Within r²SCAN, Pca2₁ HfO₂ with 12.5% Y on cation sites and 6.25% F on anion sites (zero external stress, one special quasi-random Hf₂₈Y₄O₆₀F₄ cell, domain-wall-free switching with interchange of the spacer and polar layers) (remark: not checked against measurements) is found to have an energy of the switched state relative to the initial state, with the dopant sites unchanged of 67.7 meV per formula unit and a spontaneous polarization Ps (half the switched charge along c) of 47.2 μC cm⁻².
An O atom (bonded to 3 Ga at 1.85 to 1.90 Å) in amorphous InGaZnO4 (cooled at 270 K/ps) (defect-free, quenched sample 6) was studied in r²SCAN with semicore states (remark: such values missed their lab check; a learned potential made the glass), where its oxygen-17 quadrupolar coupling C_Q equals 5.55 MHz.
Within r²SCAN-D4/SMD//B3LYP-D4, the aqueous cleavage of the Si-N bond of Si(NH2)3-NHSiH3 (a cluster model of silicon nitride) by HF with acetic acid (3 further explicit waters, etchant at 1 mol/L, its parts already together, an alternative to the lowest path found, associative path) (remark: this method missed its lab check; ωB97M-V's Si-N barriers are far below those from measured etch rates) is found to have a ΔG‡ at 25 °C (maximum rise in G from the reactants or any prior minimum) of 53.5 kJ/mol.
A vacancy of O next to a vacancy of O in monoclinic ZrO2 [P21/c] (charge +1, spin 1/2, on the O site with 4 Zr at a mean 2.21 Å and the O site with 3 Zr at a mean 2.09 Å, about C1 symmetry, nucleus: O with 4 Zr at 2.12 to 2.34 Å, 4.43 Å from the atom with the most spin) was studied in r²SCAN on HSE06 geometries, where its ¹⁷O quadrupolar coupling constant CQ equals 0.56 MHz and its Voronoi spin population of the atom equals 0.063 electrons.
Within DD-PBE0 on HSE06 geometries, a vacancy–H defect pair (V_Al–Hᵢ) in wurtzite aluminum nitride (charge 0, spin 1, about Cs symmetry, nucleus: Al with 4 N at 1.87 to 1.89 Å, 1.87 Å from the atom with the most spin, mean of 2 alike, the higher in isotropic coupling's size of 2 such) (remark: the isotropic part lacks core polarization) is found to have an isotropic component of the aluminum-27 hyperfine interaction of -13.8 MHz and an axial part b of the aluminum-27 hyperfine interaction (A∥ = A_iso + 2b) of 0.62 MHz.
Within GGA-PBEsol, atomic site-swapping disorder in molybdenum disilicide [I4/mmm, No. 139] (degree of long-range order η = 0.50, 1 for perfect order, 0 for a random alloy) (remark: the lattice partly rebuilt itself on relaxing; a cell changed shape, which a film might not allow) is found to have a root-mean-square displacement of atoms from their ideal lattice positions of 0.50 Å and a largest principal strain against the perfect crystal at equal volume (in any cell, uncertain by up to 2 points) of 3.7 %.
Within r²SCAN, N on the O site in baddeleyite-type hafnia (charge +4, at a 3-fold site of O, C1 symmetry, local vibrational mode: the 2nd highest of 2, an asymmetric O-N-O stretch) (remark: its lab check passed, but had no case like this) is found to have a harmonic frequency of 929 cm^-1 and a harmonic vibrational frequency with the defect's ¹⁴N replaced by ¹⁵N of 910 cm^-1.
Within GGA-PBEsol, Te-doped anatase TiO₂ (1 Te replacing Ti per 8 f.u.) (stress-free, space group Cm, the ideal anatase cell's axes a ≤ b) (remark: the same calculation in PBEsol on the r2SCAN+rVV10 structure missed its lab check; the gap is narrow, which makes responses unsure) is found to have an ε∞ along a of 7.54, an ε∞ along b of 7.49 and a clamped-ion dielectric constant in the c direction of 6.77.
An O atom (neighbours Zn at 1.89 Å (which has 3 O), Zn at 1.95 Å (4 O), Zn at 1.99 Å (4 O), Zn at 2.19 Å (4 O); 2.89 Å from the defect) at an O vacancy holding one H (charge 0; as H on metal; the missing O was bonded to 4 Zn; nearest metals Zn at 1.5 Å, Zn at 2.3 Å, Zn at 2.9 Å, Zn at 3.1 Å and Zn at 3.2 Å) in amorphous InGaZnO_x (In/Ga/Zn molar ratio 1/1/4) was studied in HSE06 on r²SCAN geometries (remark: a learned potential made the glass; it may ionize in a larger cell; this form is never the stable one in HSE06), where its Ns↑ − Ns↓ in the atom's PAW sphere equals 0.006 electrons and its p spin population ρp inside the atom's PAW sphere equals 0.036 electrons.
the gas-phase dissociation SiClBrI2 → SiBrI2 + Cl was studied in PBE0-D3(BJ)//ωB97X-D3(BJ) (remark: not checked against measurements), where its 0 K bond dissociation energy equals 4.24 eV.
Within HSE06//r²SCAN+rVV10, an isolated Si atom adsorbed on the basal plane of single-layer 1T-HfS₂ (remark: the same calculation in r2SCAN+rVV10 missed its lab check on barriers; the program warned about an electronic state; may depend on the cell and k-mesh) is found to have a surface migration energy by the hopping mechanism, easiest direction of 0.529 eV.
a layer of adsorbed CHC on aluminum-terminated Al₃Ti (110) (surface cell area 1.4 nm²) was studied in optB88-vdW//rev-vdW-DF2 (remark: not checked against measurements; the surface itself rearranges; may be far too high, as forms that rebuild the surface were set aside), where its E_form per adsorbate (mean, 8.6 nm⁻², reference states CH₄(g), H₂(g)) equals 3.08 eV and its E_form per adsorbate (mean, 11.4 nm⁻², reference states CH₄(g), H₂(g)) equals 3.24 eV.
A surface W atom (bonded to H and 10 W, and to C of the adsorbate; 0.1 Å above the adsorbate-free surface's top heavy atom; one of 4 alike) beside intact adsorbed RuCp2 on W(110) (clean surface) (0.88 nm⁻² coverage) was studied in PBEsol ΔSCF on r²SCAN+rVV10 geometries (remark: its lab check passed, but had no case like this; partly dissociated, with a bond stretched by over 18%), where its tungsten 4f7/2 electron binding energy below the Fermi level after calibration against a single experimental peak equals 31.29 eV and its W 4f7/2 relative binding energy (substrate line set to zero) equals -0.10 eV.
The reaction Hf(NMe2)4 → Hf(NMe2)3* + NMe2* (Hf(NMe2)4 = tetrakis(dimethylamido)hafnium) on CoSi₂(111) terminating in a Si-Co-Si sandwich layer, without adsorbates (1.10 nm² supercell) was studied in r²SCAN+rVV10 (remark: crowded by its periodic images), where its dTS(Hf–N) of the bond cleaved in the reaction equals 3.28 Å and its lower bound on the magnitude of the imaginary vibrational frequency at the transition state equals 149 cm^-1.
an adatom of O on free-standing monolayer ZrNCl (β) was studied in r²SCAN+rVV10 + spin-orbit coupling (remark: one charge is never the lowest in HSE06 (negative U); such values missed their lab check), where its charge-state transition level (−1/−2) referenced to the VBM equals 2.32 eV, its charge-state transition level (−1/−2) under the CBM equals -0.13 eV and its (-1/-2) charge transition level relative to the vacuum level equals -4.62 eV.
Pt on the Ge site in zincblende GeSi [F-43m, No. 216] (chemical potentials referenced to the elemental phases) was studied in HSE (remark: a hybrid suits this metal reservoir poorly; not checked against measurements), where its E_form (EF at midgap) equals 0.23 eV, its equilibrium charge state for a mid-gap Fermi level equals 0.00 e, its ΔEf(q = +1) with the Fermi energy at the VBM equals 0.11 eV, its ΔEf(q = 0) with the Fermi energy at the VBM equals 0.23 eV, its ΔEf(q = -1) with the Fermi energy at the VBM equals 0.88 eV and its ΔEf(q = -2) with the Fermi energy at the VBM equals 1.91 eV.